Relaxed structures from a DFT study of Si on N's site in YAl3N4 (Cm)

They can include metastable forms and reference structures, such as a clean host or a free molecule. Learned potentials proposed many of the starting structures, and made any amorphous part.

A periodic cell (Al27N35SiY9, charge +3), relaxed in r2SCAN with forces of up to 0.11 eV/Å left:
72
Lattice="0 -9.8123 0 9.1326 0 5.0285 -8.6343 -4.9061 5.0669" pbc="T T T"
Y -0.023 -6.68 0.06
Y -0.024 -3.129 0.058
Y -1.708 -9.81 1.175
N 0.504 -8.482 1.259
N 0.217 -4.904 1.252
N 0.511 -1.333 1.261
Al 1.906 -4.906 2.056
Al 2.315 -8.249 2.16
Al 2.324 -1.57 2.173
Al -1.228 -4.906 2.407
Al -0.234 -8.135 2.958
Al -0.226 -1.678 2.958
N 4.646 -8.09 3.28
N 4.626 -1.715 3.273
N -0.976 -6.52 3.429
N 4.789 -4.906 3.367
N -0.971 -3.292 3.432
N -0.873 -9.816 3.483
N -4.702 -9.81 3.902
N -4.576 -6.56 3.899
N -4.57 -3.245 3.9
N 7.125 -9.812 3.981
N 1.303 -8.107 4.016
N 1.446 -4.908 3.984
N 1.315 -1.707 4.015
Al -5.45 -4.902 4.129
Al 6.227 -8.092 4.276
Al 6.217 -1.717 4.269
Al 6.38 -4.904 4.408
Al -5.535 -11.464 4.474
Al -5.536 -8.159 4.474
Al 0.527 -6.397 4.654
Al 0.531 -3.418 4.654
Y -2.656 -9.811 4.836
Al 0.648 -9.811 4.799
Y -2.616 -6.53 4.973
Y -2.612 -3.283 4.976
Y 3.315 -8.114 5.077
Y 3.365 -4.905 5.052
Y 3.316 -1.712 5.09
Si -7.442 -4.907 5.396
N 5.68 -8.25 6.236
N 5.679 -1.56 6.232
N -2.529 -11.403 6.253
N 3.024 -9.814 6.305
N -2.531 -8.221 6.252
N -2.549 -4.907 6.379
N -5.74 -11.446 6.484
N -5.737 -8.18 6.484
N 0.074 -6.528 6.548
N 3.254 -6.488 6.467
N 6.053 -4.904 6.477
N 0.071 -3.284 6.547
N 3.256 -3.335 6.48
N 0.084 -9.812 6.608
Al -0.884 -11.431 7.12
Al 4.697 -9.809 7.076
Al -0.884 -8.192 7.118
Al 5.051 -6.575 7.068
Al 5.054 -3.236 7.068
Al -0.857 -4.907 7.228
Al -3.986 -11.367 7.387
Al -3.987 -8.259 7.385
Al 1.758 -6.555 7.547
Al 1.755 -13.077 7.551
Al 1.756 -9.815 7.62
Al -3.954 -4.899 7.566
N 1.94 -11.469 8.556
N 1.938 -8.161 8.557
N 1.74 -4.911 8.632
N -1.412 -11.452 8.968
N -1.417 -8.167 8.964

A periodic cell (Al27N35SiY9, charge +3, atomic moments summing to 0.8 μB), relaxed in r2SCAN with forces of up to 0.14 eV/Å left:
72
Lattice="0 -9.8123 0 9.1326 0 5.0285 -8.6343 -4.9061 5.0669" pbc="T T T"
Y -0.024 -3.086 0.071
Y -1.703 -9.787 1.154
N 0.313 -8.405 1.259
N 0.197 -4.875 1.255
N 0.554 -1.295 1.277
Al 1.89 -4.897 2.05
Al 2.222 -8.117 2.148
Al 2.396 -1.634 2.084
Al -1.229 -4.883 2.425
Al -0.304 -8.096 2.985
Al -0.19 -1.639 2.962
N 4.573 -8.168 3.194
N 4.597 -1.735 3.249
N 4.778 -4.941 3.373
N -0.947 -3.25 3.422
N -0.875 -9.801 3.502
N -0.993 -6.473 3.484
N -4.559 -6.622 3.846
N -4.688 -9.833 3.877
N -4.558 -3.268 3.919
N 7.11 -9.834 3.961
N 1.288 -8.077 3.993
N 1.443 -4.895 3.985
N 1.347 -1.683 4.006
Al 6.186 -8.132 4.221
Al -5.366 -4.958 4.219
Al 6.201 -1.726 4.265
Al 6.365 -4.915 4.408
Al -5.533 -11.47 4.474
Al -5.527 -8.198 4.462
Al 0.526 -6.372 4.686
Al 0.55 -3.396 4.659
Y -2.655 -9.828 4.842
Al 0.66 -9.795 4.8
Y -2.649 -6.556 4.983
Y -2.584 -3.288 4.955
Y 3.306 -8.107 5.061
Y 9.063 -6.628 5.057
Y 3.355 -4.898 5.058
Y 3.318 -1.714 5.095
Si -7.422 -14.613 5.544
N 5.642 -8.264 6.172
N 5.662 -1.564 6.217
N -2.532 -11.424 6.251
N 3.005 -9.803 6.286
N -2.515 -8.243 6.269
N -2.479 -4.914 6.347
N -5.761 -11.393 6.473
N -5.723 -8.257 6.465
N 3.248 -6.486 6.458
N 6.055 -4.911 6.477
N 3.263 -3.335 6.491
N 0.085 -9.817 6.613
N 0.117 -6.522 6.597
N 0.113 -3.297 6.576
Al 5.054 -6.59 7.036
Al -0.883 -11.444 7.114
Al 4.689 -9.814 7.05
Al -0.87 -8.192 7.134
Al 5.052 -3.244 7.075
Al -0.834 -4.916 7.226
Al -4.004 -11.388 7.367
Al -3.986 -8.302 7.38
Al -3.923 -4.963 7.458
Al 1.799 -13.085 7.602
Al 1.757 -9.817 7.619
Al 1.803 -6.551 7.599
N 1.948 -11.464 8.566
N 1.939 -8.176 8.574
N 1.854 -4.901 8.78
N -1.461 -11.476 8.944
N -1.423 -8.177 8.975

A periodic cell (Al54N71SiY18, charge +3), relaxed in r2SCAN with forces of up to 0.10 eV/Å left:
144
Lattice="-6.4205 -3.2708 -10.0826 -5.9223 -11.4476 0.0128 -11.8446 6.5415 0.0256" pbc="T T T"
Y -18.363 0.229 -10.051
Y -12.433 -11.653 -10.035
Y -18.272 -6.502 -10.035
Y -18.22 -3.16 -10.014
Si -23.06 -8.172 -9.72
Y -8.162 -3.275 -8.886
N -11.869 -13.388 -8.794
N -12.253 -6.65 -8.781
N -9.834 -4.851 -8.845
N -12.454 -3.281 -8.831
N -9.822 -1.715 -8.844
N -12.195 0.05 -8.755
N -17.819 1.956 -8.781
N -12.119 -9.978 -8.745
N -18.017 -8.164 -8.727
N -18.068 -4.85 -8.72
N -18.081 -1.42 -8.735
N -15.382 -9.854 -8.606
N -9.488 -8.165 -8.592
N -15.438 -6.53 -8.617
N -15.528 -3.208 -8.604
N -15.347 0.104 -8.563
N -21.239 -4.975 -8.524
Al -10.549 -6.543 -8.068
Al -10.429 -9.844 -7.969
Al -16.297 -8.192 -8.04
Al -16.389 -4.882 -7.96
Al -10.836 -3.281 -8.043
Al -10.493 -0.032 -8.043
Al -21.912 -6.692 -7.877
Al -16.395 -1.537 -7.946
Al -16.008 1.822 -7.926
Al -13.615 -9.853 -7.639
Al -13.696 -6.558 -7.647
Al -19.491 -4.856 -7.57
Al -13.815 -3.259 -7.641
Al -19.55 -1.578 -7.612
Al -13.602 -0.012 -7.593
Al -18.904 -8.176 -7.156
Al -6.706 -4.963 -7.108
Al -6.691 -1.582 -7.117
N -13.574 -8.218 -6.653
N -13.595 -4.915 -6.671
N -13.353 -11.442 -6.615
N -7.452 -6.54 -6.578
N -7.349 -3.263 -6.585
N -19.392 -3.204 -6.631
N -13.545 -1.644 -6.626
N -19.35 -6.453 -6.529
N -13.41 1.559 -6.529
N -11.084 -6.511 -6.187
N -11.089 -3.29 -6.171
N -10.955 -9.732 -6.083
N -17.097 -8.181 -6.124
N -16.916 -4.871 -6.064
N -10.96 -0.068 -6.126
N -16.873 -1.649 -6.044
N -5.162 -1.554 -6.039
N -17.035 1.568 -6.004
Al -11.946 -8.14 -5.638
Al -11.98 -4.91 -5.649
Al -17.805 -3.251 -5.576
Al -11.926 -1.653 -5.609
Al -17.803 -6.43 -5.452
Al -11.858 1.5 -5.472
Al -11.853 -11.249 -5.434
Al -17.792 -0.159 -5.359
Al -5.875 -3.272 -5.309
Y -9.105 -3.264 -5.167
Y -15.105 -8.15 -5.05
Y -9.139 -6.51 -5.144
Y -9.016 -0.006 -5.07
Y -9.008 -9.783 -4.999
Y -20.908 -6.537 -4.98
Y -15.003 -4.882 -4.978
Y -15.006 1.583 -5.033
Y -14.955 -1.676 -4.934
N -9.034 -4.876 -3.771
N -8.991 -11.445 -3.653
N -9.029 -8.087 -3.722
N -9.013 -1.676 -3.75
N -9.061 1.657 -3.722
N -14.964 3.225 -3.703
N -12.32 -8.142 -3.633
N -15.045 -6.533 -3.636
N -12.315 -4.906 -3.62
N -12.287 -1.643 -3.593
N -14.944 -0.008 -3.616
N -6.4 0.046 -3.572
N -6.328 -6.555 -3.485
N -18.229 -6.549 -3.509
N -14.996 -3.31 -3.538
N -6.346 -3.291 -3.487
N -18.235 -3.24 -3.537
N -12.26 1.603 -3.524
Al -13.258 -6.55 -2.995
Al -7.349 -8.136 -2.927
Al -7.361 -4.92 -2.936
Al -13.205 -3.262 -2.934
Al -7.337 -1.634 -2.925
Al -13.223 -0.021 -2.877
Al -7.354 1.689 -2.946
Al -13.249 3.223 -2.935
Al -7.289 -11.435 -2.847
Al -10.558 -8.12 -2.663
Al -4.631 0.02 -2.655
Al -10.507 -4.895 -2.619
Al -4.576 -3.316 -2.569
Al -10.486 -1.643 -2.602
Al -10.499 1.623 -2.551
Al -16.531 -6.576 -2.535
Al -16.542 -3.226 -2.531
Al -16.405 -0.008 -2.481
N -10.461 -9.775 -1.737
N -4.532 -1.627 -1.731
N -10.426 -6.527 -1.609
N -10.398 -3.275 -1.613
N -10.368 -0.019 -1.6
N -4.443 -4.908 -1.549
N -16.33 -1.638 -1.475
N -10.44 3.261 -1.533
N -16.578 -4.899 -1.443
N -13.832 -6.536 -1.153
N -7.91 -8.17 -1.096
N -7.917 -4.918 -1.102
N -13.765 -3.268 -1.084
N -7.893 -1.631 -1.093
N -7.903 1.68 -1.094
N -13.836 3.267 -1.1
N -13.763 -0.016 -1.012
N -1.957 0.007 -1.021
Al -14.66 -4.888 -0.9
Al -2.961 -1.676 -0.75
Al -8.89 -9.755 -0.739
Al -8.801 -6.548 -0.591
Al -8.773 -3.269 -0.588
Al -8.749 0.014 -0.562
Al -8.786 3.292 -0.566
Al -2.826 -4.917 -0.541
Al -14.661 -1.644 -0.508
Y -11.935 -6.496 0.007
Y -5.989 -5.041 0.001
Y -5.942 -1.706 -0.02
Y -5.938 1.675 -0.027

A periodic cell (Al27N35SiY9, charge +3), relaxed in HSE06 with forces of up to 0.11 eV/Å left:
72
Lattice="0 -9.8123 0 9.1326 0 5.0285 -8.6343 -4.9061 5.0669" pbc="T T T"
Y -0.015 -6.679 0.059
Y -0.016 -3.13 0.057
Y -1.726 -9.81 1.175
N 0.495 -8.483 1.252
N 0.215 -4.904 1.252
N 0.501 -1.331 1.254
Al 1.905 -4.905 2.058
Al 2.314 -8.251 2.155
Al 2.322 -1.566 2.166
Al -1.224 -4.907 2.415
Al -0.236 -8.137 2.957
Al -0.229 -1.678 2.957
N 4.641 -8.092 3.285
N 4.622 -1.715 3.278
N -0.979 -6.523 3.437
N 4.785 -4.907 3.374
N -0.973 -3.29 3.44
N -0.881 -9.817 3.483
N -4.693 -9.81 3.905
N -4.568 -6.559 3.898
N -4.564 -3.246 3.899
N 7.123 -9.812 3.986
N 1.306 -8.107 4.013
N 1.449 -4.907 3.989
N 1.316 -1.707 4.01
Al -5.449 -4.902 4.128
Al 6.225 -8.089 4.274
Al 6.216 -1.718 4.267
Al 6.379 -4.903 4.409
Al -5.533 -11.466 4.472
Al -5.534 -8.157 4.472
Al 0.528 -6.396 4.657
Al 0.532 -3.418 4.658
Y -2.654 -9.811 4.845
Al 0.648 -9.811 4.798
Y -2.614 -6.531 4.977
Y -2.61 -3.282 4.979
Y 3.312 -8.116 5.075
Y 3.363 -4.905 5.053
Y 3.312 -1.709 5.086
Si -7.452 -4.907 5.383
N 5.68 -8.256 6.234
N 5.678 -1.555 6.229
N -2.531 -11.403 6.252
N 3.023 -9.814 6.3
N -2.533 -8.221 6.252
N -2.544 -4.907 6.374
N -5.742 -11.449 6.486
N -5.74 -8.176 6.486
N 3.254 -6.491 6.458
N 6.051 -4.904 6.479
N 3.255 -3.331 6.47
N 0.084 -9.812 6.609
N 0.075 -6.528 6.55
N 0.072 -3.283 6.55
Al -0.886 -11.432 7.121
Al 4.692 -9.81 7.077
Al -0.886 -8.19 7.119
Al 5.05 -6.577 7.066
Al 5.052 -3.235 7.066
Al -0.854 -4.906 7.233
Al -3.985 -11.368 7.39
Al -3.986 -8.261 7.388
Al 1.76 -13.074 7.55
Al 1.763 -6.558 7.545
Al 1.76 -9.815 7.618
Al -3.938 -4.9 7.567
N 1.941 -11.468 8.558
N 1.939 -8.162 8.558
N 1.742 -4.912 8.623
N -1.405 -11.45 8.972
N -1.41 -8.167 8.969

A periodic cell (Al27N35SiY9, charge +3), relaxed in DD-RSH-CAM with forces of up to 0.16 eV/Å left:
72
Lattice="0 -9.8123 0 9.1326 0 5.0285 -8.6343 -4.9061 5.0669" pbc="T T T"
Y -0.012 -6.678 0.058
Y -0.013 -3.133 0.056
Y -1.739 -9.808 1.176
N 0.494 -8.482 1.252
N 0.216 -4.904 1.255
N 0.498 -1.333 1.254
Al 1.903 -4.905 2.06
Al 2.307 -8.239 2.154
Al 2.315 -1.579 2.164
Al -1.216 -4.907 2.42
Al -0.235 -8.14 2.958
Al -0.227 -1.675 2.959
N 4.649 -8.091 3.287
N 4.629 -1.715 3.278
N -0.975 -6.525 3.442
N 4.787 -4.907 3.373
N -0.969 -3.289 3.446
N -0.881 -9.816 3.484
N -4.691 -9.811 3.903
N -4.569 -6.558 3.894
N -4.566 -3.248 3.895
N 7.114 -9.812 3.985
N 1.3 -8.106 4.011
N 1.446 -4.908 3.992
N 1.311 -1.708 4.009
Al -5.449 -4.902 4.129
Al 6.226 -8.084 4.274
Al 6.216 -1.723 4.268
Al 6.378 -4.903 4.405
Al -5.533 -11.465 4.468
Al -5.533 -8.158 4.468
Al 0.525 -6.397 4.658
Al 0.53 -3.418 4.658
Al 0.642 -9.811 4.794
Y -2.654 -9.81 4.851
Y -2.616 -6.531 4.977
Y -2.613 -3.283 4.98
Y 3.31 -8.12 5.07
Y 3.361 -4.903 5.052
Y 3.311 -1.707 5.081
Si -7.457 -4.907 5.389
N 5.67 -8.258 6.232
N 5.669 -1.552 6.228
N -2.53 -11.405 6.253
N 3.022 -9.814 6.299
N -2.531 -8.219 6.254
N -2.539 -4.907 6.373
N -5.738 -11.446 6.488
N -5.736 -8.179 6.487
N 3.251 -6.493 6.452
N 6.048 -4.904 6.481
N 3.253 -3.329 6.465
N 0.085 -9.812 6.606
N 0.079 -6.527 6.554
N 0.075 -3.284 6.553
Al -0.886 -11.432 7.121
Al 4.684 -9.809 7.077
Al -0.886 -8.19 7.118
Al 5.043 -6.579 7.064
Al 5.045 -3.232 7.063
Al -0.853 -4.907 7.233
Al -3.98 -11.369 7.392
Al -3.982 -8.259 7.391
Al 1.764 -13.075 7.55
Al 1.768 -6.558 7.545
Al 1.763 -9.815 7.611
Al -3.918 -4.9 7.578
N 1.944 -11.467 8.556
N 1.942 -8.164 8.556
N 1.752 -4.912 8.632
N -1.403 -11.449 8.971
N -1.407 -8.168 8.968
